MACE-MPA-0 (machine-learned potential) run on Mg2In6Ga (Immm, #71) finished: volume = 24.7 Å³ per atom
DFT-r2SCAN run on FeCo4 (I4/m) finished: volume = 11.1 Å³ per atom
GAM run on CoPd3 (R-3m), (11-20) surface, 8.1 Å film finished: density of states within about 0.2 eV of the Fermi level = 1.243 states/eV per atom, spin polarisation near the Fermi level = -68.74 %, largest spin moment on one atom = 2.212 μB
DFT-HSE06 run on Sc4AsS3 (I4/mmm, #139) finished: density of states within about 0.2 eV of the Fermi level = 0.396 states/eV per atom